DFT results

crystal	lab value	functional	theoretical energy gap [eV]
rutile titanium dioxide	band gap 3.0 eV (rutile, direct)	TPSS	1.9